First-principles data

Task: estimate the r2SCAN+D3(BJ) result for 1T-niobium diselenide (space group P3̄m1).
Answer: density of states within about 0.2 eV of the Fermi level 0.599 states/eV per atom and mean Fermi velocity 4.556 10⁵ m/s

Q: What does LC-ωPBE give for PbSiO3 (space group Pm-3m) (-3% biaxial strain in the (001) plane)?
A: The calculated band gap is 7.96 eV.

Task: estimate the TPSSh result for CuAu-ordered copper indium sulfide (space group P4̄m2) (+1% equibiaxial strain in (100)).
Answer: calculated smallest direct gap 0.731 eV, energy relative to the unstrained cell 1.084 meV/atom and mean in-plane stress, positive in tension 1.201 GPa
In the lab, unstrained CuInS2 (chalcopyrite, I-42d) shows a band gap of 1.53 eV.

Q: What does HSE06 give for KNaMg₂Ge₄O₁₀F₂ (space group C2/m) (remark: doubtful)?
A: The hole mass (harmonic mean over directions) is 3.623 m_e.

Q: What does rMS-RPBEl give for hafnium germanate (space group Cmmm)?
A: The mean electron effective mass is 0.33 m_e.

Task: estimate the LDA result for Ir₃Ga₂Al (space group P4/mmm) (+1.5% biaxial strain in (001), no Poisson relaxation).
Answer: energy relative to the unstrained cell 10.36 meV/atom and mean in-plane stress, positive in tension 7.904 GPa

Task: estimate the HSE06 result for TiPdGe (space group P6̄2m) (uniaxial strain ∥ [112̄0]: +0.5%).
Answer: density of states within about 0.2 eV of the Fermi level 0.212 states/eV per atom, energy relative to the unstrained cell 0.194 meV/atom and uniaxial stress, positive in tension 0.826 GPa

Q: What does TPSS give for titanium arsenide (space group P6̄m2) (-3% equibiaxial strain in (0001))?
A: The density of states within about 0.2 eV of the Fermi level is 0.776 states/eV per atom, the mean Fermi velocity is 2.600 10⁵ m/s, the spin polarisation near the Fermi level is -28.29 %, the largest spin moment on one atom is 0.511 μB, the energy relative to the unstrained cell is 18.18 meV/atom and the mean in-plane stress, positive in tension is -5.129 GPa.